Q: What does PBEsol give for the (11-20) surface of CsPo (P63/mmc) (6.2 Å film)?
A: The surface energy γ is 0.19 J m-2.